{"compound": "H-terminated Si(111) (one H per surface Si atom)", "system": "etch step (*Si)SiF3 + HCl(g) → *SiH + SiClF3(g) (HCl breaking the last Si-Si back bond), supercell cross-section 1.15 nm²", "method": "HSE06-D3(BJ)//r2SCAN+rVV10 with a CCSD(T) cluster correction", "remark": "not checked against measurements", "adsorption energy before reaction (negative if bound) [eV]": -0.19, "reaction energy (from the separated reactants to the separated products) [eV]": -0.64, "reaction energy (from the separated reactants to the adsorbed products, before desorption) [eV]": -0.86, "desorption energy of the gaseous product [eV]": 0.22}
{"compound": "silanol-terminated SiO₂(101) in the α-cristobalite structure, αOH = 4.9 OH/nm² (single silanols only)", "system": "reaction O-H* + AlMe3 → O-AlMe2* + CH4 (first ligand exchange), periodic surface cell, 1.63 nm²", "method": "RPBE//r2SCAN+rVV10", "remark": "not checked against measurements", "adsorption energy before reaction (negative if bound) [eV]": -0.23, "reaction energy (from the separated reactants to the separated products) [eV]": -1.78, "reaction energy (from the separated reactants to the separated products, at the best site found) [eV]": -1.93, "reaction energy (from the separated reactants to the adsorbed products, before desorption) [eV]": -1.67, "desorption energy of the gaseous product [eV]": -0.10}